According to r²SCAN ΔSCF on r²SCAN+rVV10 geometries, a surface Zn atom (bonded to 4 O; 1.3 Å below the adsorbate-free surface's top heavy atom; one of 2 alike) beside intact adsorbed NH3 on hydroxylated (0001) surface of wurtzite ZnO with 5.6 bridging OH groups per nm² (adsorption density 0.92 nm⁻²) (remark: the slab has an unscreened polarization field; a bond of the surface opens) has a core-hole screening contribution to the Zn 2p3/2 BE shift relative to the substrate signal of 0.20 eV.